Simulation summary

optB88-vdW run on ZrIrCuIn in F-43m finished: DOS within ~0.2 eV of E_F = 0.731 states/eV per atom, ⟨v_F⟩ = 3.625 10⁵ m/s
r2SCAN+D3(BJ) run on W2Nb in Cmmm finished: DOS within ~0.2 eV of E_F = 0.413 states/eV per atom
MS-PBEl run on Te in Pm-3m finished: DOS within ~0.2 eV of E_F = 0.548 states/eV per atom, ⟨v_F⟩ = 16.16 10⁵ m/s, direction-averaged Drude plasma frequency = 11.01 eV, mean ρ_0 × λ over crystal directions = 6.560 10⁻¹⁶ Ω m²
r2SCAN+rVV10 run on Mg3Au2Ag in P4/mmm, in the unit cell of Mg3Ir2Ag finished: DOS within ~0.2 eV of E_F = 0.238 states/eV per atom